Computed values

Task: estimate the PBEsol on HSE06 geometries result for a defect pair of a Ta-for-Zr substitution and a Cl-for-O substitution in monoclinic ZrO₂ (charge 0, spin 1, on the O site with 3 Zr at a mean 2.09 Å, about C1 symmetry, nucleus: Zr with 6 O at 2.03 to 2.26 Å and 1 Cl at 2.61 Å, 3.63 Å from the atom with the most spin) (remark: hardly checked against measurements for such a metal; the isotropic part lacks core polarization).
Answer: axial ⁹¹Zr hyperfine coupling b (A∥ = a + 2b) -0.51 MHz